DFT results

Crystal & Symmetry & Case & Method & Result \\
\hline
CsCu$_3$Se$_3$ & P6$_3$/mcm & - & r²SCAN+rVV10 & least plasma energy over polarisations 0.35 eV; ratio of the second-greatest to the greatest of the three principal plasma energies 1; share of sunlight that a flat surface absorbs 56 %; transmittance of daylight through a film 10 nm thick 94 %; plasmonic quality −ε1/ε2 at 633 nm 0.00; reflectance at 633 nm 43 % \\
CaY3BiSe3 & Pm-3m & - & r²SCAN+rVV10 & least plasma energy over polarisations 4.23 eV; ratio of the second-greatest to the greatest of the three principal plasma energies 1; share of sunlight that a flat surface absorbs 57 %; transmittance of daylight through a film 200 nm thick 9 %; plasmonic quality −ε1/ε2 at 555 nm 0.00; reflectance at 555 nm 14 % \\
V2GeC & P63/mmc & wavelength: 1000, thickness: 10 & r²SCAN & least plasma energy over polarisations 4.06 eV; ratio of the second-greatest to the greatest of the three principal plasma energies 1; reflectance at 1000 nm 69 %; plasmonic quality −ε1/ε2 at 1000 nm 0.30; lightness L* 76; redness a* 5 \\
NH$_4$Ga$_4$F$_{12}$ & I$\bar{4}$3m & - & r²SCAN & least plasma energy over polarisations 3.00 eV; ratio of the second-greatest to the greatest of the three principal plasma energies 1; share of sunlight that a flat surface absorbs 42 %; transmittance of daylight through a film 10 nm thick 99 %; plasmonic quality −ε1/ε2 at 633 nm 1.76; reflectance at 633 nm 66 % \\